Simulation summary

According to r2SCAN, an O atom (bonded to 2 In and 2 Ga; 3.17 Å from the defect) at an O vacancy holding one H (charge +1; as H on metal; the missing O was bonded to 1 In, 1 Ga and 1 Zn; nearest metals Zn at 1.8 Å, Ga at 2.2 Å, In at 2.2 Å, Ga at 3.2 Å and Zn at 3.7 Å) in low-density amorphous structure of InGaZnO4 at 4.75 grams per cubic centimetre (remark: not checked against measurements; a learned potential made the glass; without the cell's charged background, about 0.2 eV higher per unit of positive charge; with the core hole its sign may differ) has an O 1s binding energy shift without final-state effects, relative to the O average in the defect-free film of 0.38 eV and an O 1s BE shift (initial state only, same atom, defective minus pristine) of 0.03 eV.

According to transition-state theory on HSE06-D3(BJ)//r²SCAN+rVV10, the reaction O-H* + Ru(tmm)(CO)3 → O-Ru(CO)3(tmm·H)* (Ru(tmm)(CO)3 = tricarbonyl(trimethylenemethane)ruthenium) at a full inhibitor layer of 2,2,6,6-tetramethyl-3,5-heptanedione (enol) (bound by Hthd + OH* → C11H19O2* + H2O; 1.4 per nm²), less one molecule per cell, on amorphous SiO2 surface bearing 4.1 OH groups per nm² (1.45 nm² supercell, gas pressure 10 Pa) (remark: not checked against measurements; one patch of a glass that a learned potential made; the slab has a lower form; with estimated vibrations) has an Arrhenius activation energy Ea with the adsorbed state as initial state, T = 250 °C of 1.04 eV, a log10 of the first-order rate constant for reaction of the adsorbed species, in s⁻¹, at 250 °C of 2.1, a log10 kr (reverse reaction, kr in s⁻¹) at 250 °C of 2.7 and a log10 of the forward turnover frequency in s⁻¹ at 250 °C, neglecting the reverse reaction of -4.2.